Calculated properties

[HSE06+D3] LaOAt (P4/nmm), sheet, 1 layer: calculated energy band gap = 4.4 eV